First-principles data

Compound  Symmetry  Functional  Result
Cs₂SrCrCl₆  I4/mmm  r2SCAN+U+rVV10  DOS effective mass m_d* of the conduction band 4.3 mₑ; effective density of states in the conduction band at 300 K 2.2e+20 per cm³; E(next same-spin CB) − E(lowest CB) 2.03 eV; hole effective mass 2.3 mₑ; hole DOS mass m_dh 5.0 mₑ; N_V (300 K) 2.8e+20 per cm³
MnPd₄Pt₄  I4/mmm  r2SCAN  shear modulus G 69.3 GPa; E 187 GPa; Poisson's ratio 0.35; crystallographic density D_x 15.5 g/cm3; bulk modulus under hydrostatic loading 207 GPa; elastic anisotropy index Aᵁ 1.0
RbTlAg₂Cl₄  I222  r2SCAN+rVV10  computed energy band gap 2.09 eV
Na4LiIO6  C2/m  r2SCAN  Li-site V_zz 0.37 ×10²¹ V/m²; η of the EFG at Li 0.31; magnitude of C_Q(Li) 0.358 MHz; frequency of the uppermost Li NQR line 0.182 MHz; I-site V_zz -6.12 ×10²¹ V/m²; η of the EFG at I 0.01
PtIrTe6  R-3  r2SCAN+rVV10  plasma energy 3.65 eV; Fermi-surface rms average of v_F 6.04 ×10⁵ m/s; ρλ 23.6 ×10⁻¹⁶ Ω m²; minimum unscreened plasma frequency 2.82 eV; Drude plasma energy (maximum over directions) 4.89 eV; figure of merit ρλ along the optimal transport axis 13.9 ×10⁻¹⁶ Ω m²
MgAu₈Ga₂  P-1  r2SCAN  stiffness coefficient c24 1.2 GPa; stiffness coefficient c25 0.2 GPa; stiffness coefficient c26 13.8 GPa; stiffness coefficient c34 -6.0 GPa; stiffness coefficient c35 -9.1 GPa; stiffness coefficient c36 4.0 GPa
zirconium nitride iodide (ZrNI)  R-3m  r2SCAN+rVV10  compression modulus 51 GPa
Tl₃Pu₂Br₈  C2/m  HSE06  computed band gap in one spin channel 3.81 eV
Sc4GeC2S  P-6m2  r2SCAN  electron occupation of the 2p subshell per carbon atom 3.5; DOS-weighted average of E − E_F over occupied C 2p states -1.77 eV; electron occupation of the 3p subshell per sulfur atom 4.8; DOS-weighted average of E − E_F over occupied S 3p states -3.86 eV
BeGeSb₂  I-42d  r2SCAN+rVV10  average Bader charge of Be 1.46 e; average Bader charge of Ge -0.04 e; average Bader charge of Sb -0.71 e
Eu2RhAl4Ge2  I4/mmm  r2SCAN  g(E_F) 0.50 per eV per atom
ZrWMo  Imma  r2SCAN  reflectivity at 450 nm 60 %; reflectivity at 550 nm 62 %; reflectivity at 633 nm 61 %; reflectivity at 650 nm 62 %
PtInTe  Pca2₁  r2SCAN  real permittivity ε′ at 633 nm 10; imaginary part of the dielectric function at 633 nm 15
platinum(II) sulfate (PtSO₄)  C2/c  r2SCAN  average Bader charge of Pt 1.06 e; average Bader charge of S 4.04 e; average Bader charge of O -1.28 e
Fe₂O(SO₄)₂  C2/m  HSE06  magnitude of the largest Fe magnetic moment within atomic spheres 4.02 Bohr magnetons
Ba8SrSb6  R-3  r2SCAN+rVV10  effective mass of electrons in the (001) plane 0.42 mₑ; c-axis electron effective mass 0.39 mₑ
Na₂USb₂S₆  C2/m  HSE06  computed energy band gap 2.11 eV
Ac₃Nb₂N₅S₂  I4/mmm  r2SCAN shifted to the HSE06 gap  long-wavelength refractive index 3.23; electronic dielectric constant 10.4; 589 nm refractive index 3.25; long-wavelength refractive-index anisotropy 0.558; birefringence Δn at 589 nm 0.136; direct absorption edge (α = 1 μm⁻¹) 0.92 eV
V₆Mo₅Sb  Immm  r2SCAN  λ_dip (reflectance) 530 nm; reflectivity at the bottom of the spectral dip 56 %
KIrCl₆  F-43m  HSE06  computed smallest direct band-gap energy E_g,dir 0.83 eV
K₂ZrTiO₅  Cmc2₁  r2SCAN  effective mass of electrons 7.00 mₑ
C₁₂H₁₃NO₃S  P2₁  r2SCAN+rVV10  electron occupation of the 2p subshell per nitrogen atom 3.8; mean energy of the filled nitrogen 2p states measured from the valence band edge -5.24 eV; electron occupation of the 3p subshell per sulfur atom 4.0; mean energy of the filled sulfur 3p states measured from the valence band edge -2.56 eV
Ta₅Mo₃  P2/m  r2SCAN  plasma energy 5.73 eV; Fermi-surface rms average of v_F 5.23 ×10⁵ m/s; ρλ 8.69 ×10⁻¹⁶ Ω m²; minimum unscreened plasma frequency 5.18 eV; Drude plasma energy (maximum over directions) 6.04 eV; figure of merit ρλ along the optimal transport axis 8.04 ×10⁻¹⁶ Ω m²
HfPd₅Al₄  P4/mmm  r2SCAN  average Bader charge of Hf 1.39 e; average Bader charge of Pd -1.73 e; average Bader charge of Al 1.81 e
HfVW  Imma  r2SCAN  real permittivity ε′ at 633 nm 7.1; imaginary part of the dielectric function at 633 nm 34
ordered CsBr₀.₂Cl₀.₈  I4/m  r2SCAN+rVV10  computed smallest direct band-gap energy E_g,dir 5.05 eV
K₂PuAl₂Sb₄  C2/m  r2SCAN+rVV10  effective mass of electrons 1.60 mₑ
Cr₄GaGeN₂  P-6m2  r2SCAN  Cr-3d N(E_F) per eV per Cr atom 0.82; Ga-4s N(E_F) per eV per Ga atom 0.018; Ga-4p N(E_F) per eV per Ga atom 0.12; Ge-4s N(E_F) per eV per Ge atom 0.059; Ge-4p N(E_F) per eV per Ge atom 0.37; N-2p N(E_F) per eV per N atom 0.11
Ru₂ZnP  Cmcm  r2SCAN  reflectivity at 450 nm 44 %; reflectivity at 550 nm 45 %; reflectivity at 633 nm 47 %; reflectivity at 650 nm 47 %
Cs2Zn3O4  Ibam  r2SCAN shifted to the HSE06 gap  direct absorption edge (α = 1 μm⁻¹) 3.75 eV; computed absorption onset energy minus bandgap 0.03 eV; direct absorption edge (α = 10 μm⁻¹) 4.82 eV; direct-transition absorption coefficient α(589 nm) 0.00 per μm; ideal solar cell efficiency for a 0.5 μm thick absorber with direct absorption only 0.4 %
C16H11BrO  Pc  r2SCAN+rVV10  electron occupation of the 4p subshell per bromine atom 5.0; mean energy of the filled bromine 4p states measured from the valence band edge -2.70 eV
Ca₂MgPd₄Si₃  P-4m2  r2SCAN  σ_abs/V for a small spherical nanoparticle in water at λ = 400–700 nm 34 μm²/μm³; σ_abs/V for a small spherical nanoparticle in water at λ = 700–1350 nm 5.4 μm²/μm³